{"compound": "gamma′-Ni3Al", "system": "(221) face", "method": "DFT-r2SCAN", "surface energy [J/m²]": 2.38}